r2SCAN shifted to the HSE06 gap + spin-orbit coupling run on BiO3Sb (Pnnm) finished: na(589 nm) = 2.30, b-axis refractive index at 589 nm = 2.30, index of refraction for c-polarized light (589 nm) = 2.53
DFT (r2SCAN) run on Ca2Si5Sr2Zn3 (P-6m2) finished: Zn 3d electron count per atom (filled states) = 10, band center ε_3d − EF of occupied Zn states = -7.68 eV, Si 3p electron count per atom (filled states) = 3.9, band center ε_3p − EF of occupied Si states = -2.60 eV
r2SCAN shifted to the HSE06 gap run on NiSeSi (Pca2_1) finished: n(0) = 4.73, optical dielectric constant = 22.4, refractive index n (λ = 589 nm) = 5.60, static electronic birefringence = 0.059, birefringence at 589 nm = 0.634, direct-transition absorption onset at α = 1 × 10⁴ cm⁻¹ = 0.95 eV
DFT (r2SCAN) run on ScVSi (P4/nmm) finished: Sc 3d electron count per atom (filled states) = 1.9, band center ε_3d − EF of occupied Sc states = -1.69 eV, V 3d electron count per atom (filled states) = 4.0, band center ε_3d − EF of occupied V states = -1.50 eV, Si 3p electron count per atom (filled states) = 3.3, band center ε_3p − EF of occupied Si states = -2.74 eV
r2SCAN+rVV10 run on Rb3Ce3ThSe8 (R-3m) finished: saturation magnetic polarisation Js = 0.022 T
DFT (r2SCAN) run on Ge2La4Sb (I-42d) finished: saturation magnetic polarisation Js = 0.030 T, degree of spin polarisation at the Fermi energy = 21 %
r2SCAN+rVV10 run on BiFr2I6Li (Fm-3m) finished: I NQR frequency ν_NQR (highest line) = 193 MHz
DFT (r2SCAN) run on Ag3Ga5 (Imm2) finished: small-sphere absorption in water over the 400–700 nm range = 7.5 μm²/μm³, small-sphere absorption in water over the 700–1350 nm range = 1.7 μm²/μm³